Formula  Method  Mo-F distance (reacting bond in the first reactant) [Å]  Mo-F Mayer bond order (reacting bond in the first reactant)  Hirshfeld charge on the Mo in the first reactant [e]  H-Br distance (reacting bond in the second reactant) [Å]  H-Br Mayer bond order (reacting bond in the second reactant)
MoF6 + HBr → MoBrF5 + HF (gas-phase protonolysis)  ωB97X-D3(BJ)  1.82  0.97  1.15  1.42  0.99